DFT results

crystal & space group & system & method & result & experimental value \\
\hline
Cu16ZnGa6ZrB8S32 & C2 & - & r²SCANh & net magnetization 0.00 μ_B/atom & - \\
silver niobium fluoride AgNb3F18 & R-3 & - & r²SCAN+rVV10 & incompressibility 22 GPa & - \\
NaSr4O4F & I4/m & - & DFT-r2SCAN & ΔE vs. competing phases 49 meV atom⁻¹ & - \\
Pr2CuGe6H3 & C2/m & - & DFT-r2SCAN & volume 18.4 Å³ per atom & - \\
cesium barium oxide CsBa24O24 & Cmmm & - & r²SCAN+rVV10 & heat of formation -2.67 eV atom⁻¹ & - \\
BaIrO3 & Pnma & - & r²SCAN, with faces that a learned potential relaxed and DFT didn't & E_f (5 nm NP, from slabs relaxed by MLIP, not DFT) -1.715 eV atom⁻¹ & - \\
Li2Mg3HfW2O12 & R3 & - & r²SCAN+U, at 0 K, by one route & spontaneous polarization Ps 68.2 μC cm⁻² & - \\
intermetallic Y2CoCuSn2 & P2_1/m & - & DFT-r2SCAN & incompressibility 81 GPa & - \\
Si5O4N4 & Pmc2_1 & (100)-oriented surface & DFT-PBEsol & surface energy γ 2.17 J m-2 & - \\
calcite-type zinc carbonate & - & - & HISS & band gap calculated with HISS 6.86 eV; calculated excess of the smallest direct bandgap over the fundamental bandgap at the HISS level 0.98 eV & - \\
lithium beryllium indium telluride LiBe2InTe4 & Pc & - & DFT-HSE06 & volume 27.0 Å³ per atom & - \\
tin niobium oxide SnNb8O21 & P2/c & - & DFT-r2SCAN & calculated band gap 1.92 eV & - \\
magnesium hafnium tungsten carbide MgHf2WC4 & R3m & - & DFT-r2SCAN & net magnetization 0.00 μ_B/atom & - \\
manganese rhodium palladium iodide Mn10RhPd33I2 & Amm2 & (001)-oriented surface & DFT-r2SCAN & surface energy γ 0.07 J m-2 & - \\
AgCuZnSiTe4 & I-4 & - & DFT-HSE06 & volume 28.5 Å³ per atom & - \\
ZnF2 & P21/m & - & DFT-HSE06 & calculated band gap 6.19 eV & ZnF2 (P42/mnm): band gap 7.0 eV \\